Calculated properties

DFT (PBEsol) predicts that Hf2Nb2CN3 in P4/mmm, No. 123 has a cell parameter a of 4.455 Å, a unit-cell parameter c of 4.474 Å, a ρ of 11.16 g cm⁻³ and an average nearest-neighbour interatomic distance of 2.227 Å. hybrid DFT (HSE06) gives the cadmium zinc selenide Cd3ZnSe4 in R3m, No. 160 (at a pressure of 1 GPa) a cell parameter a of 4.233 Å, a unit-cell parameter c of 41.76 Å, a ρ of 5.524 g cm⁻³, an average nearest-neighbour interatomic distance of 2.571 Å, a distance from selenium to the closest atom in its first coordination shell of 2.452 Å and a distance from selenium to the furthest atom in its first coordination sphere of 2.641 Å. rVV10 gives the indium telluride In3Te4 in R-3m, No. 166 (biaxially strained by +0.5% in the (0001) plane) a cell parameter a of 4.407 Å, a unit-cell parameter c of 40.59 Å, a ρ of 6.238 g cm⁻³, an average nearest-neighbour interatomic distance of 3.015 Å, a distance from tellurium to the closest atom in its first coordination shell of 2.946 Å and a distance from tellurium to the furthest atom in its first coordination sphere of 3.284 Å. Experimentally, unstrained In3Te4 (hR7, R-3m) has a = 4.27, c = 40.9 Å. hybrid DFT (HSE06) predicts that In4AlGaP4Sb2 in P1, No. 1 has a cell parameter a of 7.295 Å, a b-axis length of 7.296 Å, a unit-cell parameter c of 7.298 Å, a ρ of 4.824 g cm⁻³, an average nearest-neighbour interatomic distance of 2.493 Å and a distance from indium to the closest atom in its first coordination shell of 2.563 Å.